Compound; Space group; Method; Result
orthorhombic AgAlSeS; I2_12_12_1, orthorhombic; MS2; volume per atom 23 Å³/atom
KAgSe; P4/nmm; DFT-HSE06; computed energy band gap 1.4 eV